Computed values

Q: What does SOGGA give for Al6Ir3Co3Ta4 (space group #42) (remark: doubtful: it includes the strain energy of another functional's geometry)?
A: The energy of mixing from Ta2Co3Al3 and Ta2Ir3Al3 in the P-4m2 structure is 1.588 meV/atom.